ordered Hf0.5Zr0.5O2 (space group Pc), Mn at the Hf position, polar orthorhombic phase, Hf and Zr in alternate (001) planes, charge -2, spin 5/2, about C1 symmetry, nucleus: Mn with 6 O at 2.09 to 2.34 Å, part of the defect and with the most spin by r2SCAN on HSE06 geometries (remark: not checked against measurements; the sign means little, as η is near 1) => quadrupole coupling eQVzz/h of ⁵⁵Mn -24.4 MHz
hexagonal GaN, Mn at the Ga position neighboring a Ga monovacancy, charge -2, spin 3/2, about Cs symmetry, nucleus: Mn with 4 N at 1.72 to 1.99 Å, part of the defect and with the most spin by hybrid DFT (HSE06) (remark: not checked against measurements; may be spin-contaminated) => quadrupole coupling eQVzz/h of ⁵⁵Mn 75.5 MHz, field-gradient asymmetry η 0.35